Computed values

Crystal & Case & Theory & d$_{min}$(O-Ta) at the O solute [Å] & d$_{min}$(O-N) at the O solute [Å] & Atoms-in-molecules (AIM) charge of the O solute atom [e] & V$_{Vor}$(O solute) [Å³] \\
\hline
O in an interstitial site at the (11$\bar{2}$2) twin boundary of WC-structured TaN & most stable site, one solute atom per 0.84 nm² & r2SCAN & 1.98 & 2.49 & -1.24 & 14.6 \\